First-principles data

compound; symmetry; case; method; remark; result
Sr₃Fe₂SnO₉; #164; -; DFT (r2SCAN); -; net magnetic moment μ 0.53 μB/atom
LaAg₂Si₂; #139; -; SOGGA; -; DOS near E_F (about ±0.4 eV) 0.274 states/eV per atom
NaCrSe2; R3m; As substituting for Se (site 2 of 2), 1 in 14; DFT (PBEsol); -; substitution energy E_sub 1.66 eV
Nb₂TiVO₈; #44; S-on-O substitution (S_O) (site 1 of 4), substitution level 1/24; mBEEF; doubtful: it includes the strain energy of another functional's geometry; substitution energy E_sub 4.21 eV
GdSn₂(010) surface; #63; t_film = 8.1 Å; DFT (r2SCAN); -; calculated E_g 0.00 eV
hexagonal LiO; #194; Cr-on-Li substitution (CrLi) (site 1 of 2), substitution level 1/36; r²SCAN+rVV10; -; "cell spin magnetic moment 1 Bohr magnetons; largest atomic spin magnetic moment 2.104 Bohr magnetons"
3R-NbSe₂; #160; Bi-on-Se substitution (BiSe) (site 1 of 2), substitution level 1/32; BEEF-vdW; doubtful: the cells may differ in a second way, such as a distortion that only some of them made, so their differences needn't come from the stated change; DOS near E_F (about ±0.4 eV) 0.657 states/eV per atom
H₄NCl phase III; -; -; DFT (r2SCAN); -; "VRH shear modulus G 14.78 GPa; Hill Young's modulus E_H 37.50 GPa; single-crystal elastic constant C11 48.14 GPa; single-crystal elastic constant C12 16.46 GPa; single-crystal elastic constant C44 14.11 GPa; ν_H 0.269"